Calculations on a sheet of monoclinic Hf$_2$S$_3$Se (P2$_1$/m, monoclinic) (2 layers) with r2SCAN+D3(BJ) yield a cleavage energy of 0.34 J/m². Calculations on the (100) surface of AuSn5P4 (I4/mmm) (7.8 Å film) with rev-vdW-DF2 yield an E$_{vac}$ − E$_F$ of 4.86 eV. With WC, we obtain for Ag substituting for Mn (11-fold site) in Mn2Ge (P63/mmc) (25% Ag) a density of states within about 0.4 eV of the Fermi energy of 0.905 states/eV per atom, a spin polarisation of the electronic states near the Fermi level of -44.04 %, a net μ$_{spin}$ per cell of 10.21 μ_B and a largest local magnetic moment (spin contribution) of 3.451 μ_B. Calculations on trigonal barium hydride nitride (Ba$_2$NH) (P$\bar{3}$m1, trigonal) with WC (remark: doubtful: it includes the strain energy of another functional's geometry) yield a heat of formation of -0.57 eV atom⁻¹. With PET-OMat-S (machine-learned potential), we obtain for rhombohedral Ti$_3$MoC$_3$N (R3m, rhombohedral) an elastic stiffness constant C$_{44}$ of 187.4 GPa, a Poisson's ratio ν$_H$ in the Hill approximation of 0.232, a v$_L$ (polycrystal) of 9.194 km/s, an aggregate shear-wave velocity V$_S$ of 5.428 km/s and a Debye temperature derived from elastic moduli of 828.6 K. Calculations on the (010) surface plane of monoclinic CuCdGaS$_3$ (Cm, monoclinic) (7.7 Å film) with HSE12s yield a theoretical minimum direct energy gap of 2.628 eV. With PET-OMat-S+D3(BJ) (machine-learned potential), we obtain for monoclinic MgZnHg$_4$Se$_6$ (Cm, monoclinic) a volume per atom of 27.6 A^3/atom. Calculations on the (11$\bar{2}$0) surface plane of rhombohedral Ti$_2$Fe$_3$Sb$_2$ (R3m, rhombohedral) (8.3 Å film) with HSE06 hybrid DFT yield a theoretical minimum direct energy gap of 0.456 eV. With BEEF-vdW, we obtain for the (101) surface plane of tetragonal Rb$_2$TeBr$_4$I$_2$ (I4/m, tetragonal) (19.1 Å film) (remark: doubtful: it includes the strain energy of another functional's geometry) an E$_{surf}$ of 0.11 J/m². Calculations on FeCo3B4 (Cm) with DFT (PBEsol) yield a B$_0$ of 321 GPa. Calculations on the (101) surface plane of tetragonal Mg$_5$In$_4$Al (P4/mmm, tetragonal) (9.4 Å film) with r2SCAN meta-GGA yield a mean NN distance of 3.021 angstrom, a film thickness t from the outermost nuclear positions of 8.937 angstrom and a shortest nearest-neighbor distance of 2.809 angstrom. Calculations on Mn$_\text{Nb}$ in tetragonal NbW$_3$ (P4$_2$/mmc, tetragonal) (1 in 8) with HSE12s yield a density of states within about 0.4 eV of the Fermi energy of 0.493 states/eV per atom. Calculations on ThS2 (Fm-3m) with revPBE0 yield a theoretical maximum gap around the Fermi energy of 4.103 eV and a theoretical highest occupied to lowest unoccupied eigenvalue gap of 4.103 eV. With HSE06 hybrid DFT, we obtain for the (100) surface of YCuBi2 (P4/nmm) (6.7 Å film) (remark: doubtful: it includes the strain energy of another functional's geometry) an E$_{surf}$ of 0.76 J/m². With HSE06 hybrid DFT, we obtain for Ga$_\text{Si}$ (site 6 of 7) in triclinic SiGe (P1, triclinic) (1 in 14) (remark: doubtful: it includes the strain energy of another functional's geometry) a ΔE$_{sub}$ of 0.60 eV. With HSE06 hybrid DFT, we obtain for a sheet of WTe2 (P-6m2) (3 layers) a theoretical minimum direct energy gap of 1.420 eV. With r2SCAN+rVV10, we obtain for the (010) surface of FeSeS (P21/c) (5.5 Å film) a CBM depth below vacuum of 4.95 eV. With rev-vdW-DF2, we obtain for hexagonal BaSrAg$_8$Zn$_2$ (P$\bar{6}$m2, hexagonal) (remark: doubtful: it includes the strain energy of another functional's geometry) a heat of formation of -0.19 eV atom⁻¹. With DFT (PBEsol), we obtain for the (11$\bar{2}$0) surface plane of rhombohedral BaPdGe$_2$ (R$\bar{3}$m, rhombohedral) (12.8 Å film) an E$_{vac}$ − E$_F$ of 3.44 eV. With rVV10, we obtain for HfTa2Se6 (C2/m) a density of states within about 0.2 eV of the Fermi energy of 0.530 states/eV per atom. Calculations on SrBi2ZrO6 (R3) with SevenNet-l3i5 (machine-learned potential) (remark: doubtful: the cell is unstable against strain in DFT) yield a B$_0$ of 78 GPa. With r2SCAN meta-GGA, we obtain for Co$_\text{Ru}$ (site 2 of 2) in tetragonal NbRu$_3$ (I4/mmm, tetragonal) (1 in 24) a density of states within about 0.4 eV of the Fermi energy of 1.015 states/eV per atom. Calculations on Bi$_\text{As}$ (8-fold site) in monoclinic tantalum diarsenide (TaAs$_2$) (C2/m, monoclinic) (1 in 32) with HSE06 hybrid DFT yield a theoretical highest occupied to lowest unoccupied eigenvalue gap of 0.102 eV. With DFT (PBEsol), we obtain for the (001) surface of KTlCl4 (I41/a) (3.8 Å film) a CBM depth below vacuum of 4.64 eV.